Computed values

With r2SCAN+rVV10, we obtain for amorphous Ta64La36 oxide (remark: a learned potential made the glass; this method failed its lab check; its conductivities tend to be low) an Allen-Feldman thermal conductivity at room temperature of 0.649 W m-1 K-1 and an α(300 K) of 0.301 mm²/s. Calculations on amorphous In₂₃Ge₉.₁Mg₇.₅O₆₀.₃ with r2SCAN+rVV10 (remark: a learned potential made the glass; this method failed its lab check; its conductivities tend to be low) yield an Allen-Feldman thermal conductivity at room temperature of 0.739 W m-1 K-1 and an α(300 K) of 0.301 mm²/s. With r2SCAN+rVV10, we obtain for amorphous Y₃₂.₄Al₇.₆O₆₀ (remark: a learned potential made the glass; this method failed its lab check; its conductivities tend to be low) an Allen-Feldman thermal conductivity at room temperature of 0.904 W m-1 K-1 and an α(300 K) of 0.389 mm²/s. Calculations on amorphous SiC₁.₁₇₄ (2.310 g/cm3) with r2SCAN+rVV10 (remark: a learned potential made the glass; this method failed its lab check; its conductivities tend to be low) yield an Allen-Feldman thermal conductivity at room temperature of 1.05 W m-1 K-1 and an α(300 K) of 0.577 mm²/s. With r2SCAN+rVV10, we obtain for amorphous Ga₂₂.₂Sn₁₄.₈O₆₃ (remark: a learned potential made the glass; this method failed its lab check; its conductivities tend to be low) an Allen-Feldman thermal conductivity at room temperature of 0.851 W m-1 K-1 and an α(300 K) of 0.334 mm²/s. Calculations on amorphous Ti₂₁.₃Si₁₂O₆₆.₇ with r2SCAN+rVV10 (remark: a learned potential made the glass; this method failed its lab check; its conductivities tend to be low) yield an Allen-Feldman thermal conductivity at room temperature of 1.00 W m-1 K-1 and an α(300 K) of 0.449 mm²/s. With r2SCAN+rVV10, we obtain for amorphous SiN₀.₄₂₉ (2.268 g/cm3) (remark: a learned potential made the glass; this method failed its lab check; its conductivities tend to be low) an Allen-Feldman thermal conductivity at room temperature of 0.734 W m-1 K-1 and an α(300 K) of 0.444 mm²/s. Calculations on amorphous GeAsSe (atomic ratio Ge:As:Se = 18:40:42) with r2SCAN+rVV10 (remark: a learned potential made the glass; this method failed its lab check; its conductivities tend to be low) yield an Allen-Feldman thermal conductivity at room temperature of 0.158 W m-1 K-1 and an α(300 K) of 0.114 mm²/s. Calculations on amorphous Hf82Al18 oxynitride with 14% N with r2SCAN+rVV10 (remark: a learned potential made the glass; this method failed its lab check; its conductivities tend to be low) yield an Allen-Feldman thermal conductivity at room temperature of 0.807 W m-1 K-1 and an α(300 K) of 0.323 mm²/s. Calculations on amorphous Al₃₂.₆Zr₆.₂O₆₁.₂ with r2SCAN+rVV10 (remark: a learned potential made the glass; this method failed its lab check; its conductivities tend to be low) yield an Allen-Feldman thermal conductivity at room temperature of 1.34 W m-1 K-1 and an α(300 K) of 0.535 mm²/s. Calculations on amorphous Si41H38N21 at 2.170 g/cm³ with r2SCAN+rVV10 (remark: a learned potential made the glass; this method failed its lab check; its conductivities tend to be low) yield an Allen-Feldman thermal conductivity at room temperature of 0.639 W m-1 K-1 and an α(300 K) of 0.339 mm²/s. With r2SCAN+rVV10, we obtain for amorphous GeSe₃ (remark: a learned potential made the glass; this method failed its lab check; its conductivities tend to be low) an Allen-Feldman thermal conductivity at room temperature of 0.143 W m-1 K-1 and an α(300 K) of 0.112 mm²/s. With r2SCAN+rVV10, we obtain for amorphous Si84Mg16 oxynitride with 30% N (remark: a learned potential made the glass; this method failed its lab check; its conductivities tend to be low) an Allen-Feldman thermal conductivity at room temperature of 1.10 W m-1 K-1 and an α(300 K) of 0.552 mm²/s. With r2SCAN+rVV10, we obtain for amorphous InGeSe (atomic ratio In:Ge:Se = 6:5:89) (remark: a learned potential made the glass; this method failed its lab check; its conductivities tend to be low) an Allen-Feldman thermal conductivity at room temperature of 0.135 W m-1 K-1 and an α(300 K) of 0.103 mm²/s. Calculations on amorphous GeSiSe (atomic ratio Ge:Si:Se = 44:26:30) with r2SCAN+rVV10 (remark: a learned potential made the glass; this method failed its lab check; its conductivities tend to be low) yield an Allen-Feldman thermal conductivity at room temperature of 0.256 W m-1 K-1 and an α(300 K) of 0.165 mm²/s. With r2SCAN+rVV10, we obtain for amorphous Zn₁₅.₂Sn₉.₈W₆.₅Si₄.₇O₆₃.₈ (remark: a learned potential made the glass; this method failed its lab check; its conductivities tend to be low) an Allen-Feldman thermal conductivity at room temperature of 0.610 W m-1 K-1 and an α(300 K) of 0.263 mm²/s. With r2SCAN+rVV10, we obtain for amorphous Zn₃₀.₅W₈.₂In₂.₅O₅₈.₈ (remark: a learned potential made the glass; this method failed its lab check; its conductivities tend to be low) an Allen-Feldman thermal conductivity at room temperature of 0.595 W m-1 K-1 and an α(300 K) of 0.244 mm²/s. With r2SCAN+rVV10, we obtain for amorphous Ti₂₀.₆Ta₇.₉La₄.₃O₆₇.₃ (remark: a learned potential made the glass; this method failed its lab check; its conductivities tend to be low) an Allen-Feldman thermal conductivity at room temperature of 0.914 W m-1 K-1 and an α(300 K) of 0.367 mm²/s. Calculations on amorphous GeSbTeSe (atomic ratio Ge:Sb:Te:Se = 13:35:25:27) with r2SCAN+rVV10 (remark: a learned potential made the glass; this method failed its lab check; its conductivities tend to be low) yield an Allen-Feldman thermal conductivity at room temperature of 0.158 W m-1 K-1 and an α(300 K) of 0.124 mm²/s. Calculations on amorphous Hf₁₇Ti₁₆.₃O₆₆.₇ with r2SCAN+rVV10 (remark: a learned potential made the glass; this method failed its lab check; its conductivities tend to be low) yield an Allen-Feldman thermal conductivity at room temperature of 0.910 W m-1 K-1 and an α(300 K) of 0.348 mm²/s. With r2SCAN+rVV10, we obtain for amorphous SbTe (remark: a learned potential made the glass; this method failed its lab check; its conductivities tend to be low) an Allen-Feldman thermal conductivity at room temperature of 0.163 W m-1 K-1 and an α(300 K) of 0.141 mm²/s. With r2SCAN+rVV10, we obtain for amorphous Ge18Te82 (remark: a learned potential made the glass; this method failed its lab check; its conductivities tend to be low) an Allen-Feldman thermal conductivity at room temperature of 0.127 W m-1 K-1 and an α(300 K) of 0.112 mm²/s. Calculations on amorphous Si₃₃.₆Sr₇.₉O₂₅.₈N₃₂.₈ with r2SCAN+rVV10 (remark: a learned potential made the glass; this method failed its lab check; its conductivities tend to be low) yield an Allen-Feldman thermal conductivity at room temperature of 0.890 W m-1 K-1 and an α(300 K) of 0.465 mm²/s. With r2SCAN+rVV10, we obtain for amorphous In₂₉.₂Ga₁₀.₈O₆₀ (remark: a learned potential made the glass; this method failed its lab check; its conductivities tend to be low) an Allen-Feldman thermal conductivity at room temperature of 0.762 W m-1 K-1 and an α(300 K) of 0.308 mm²/s.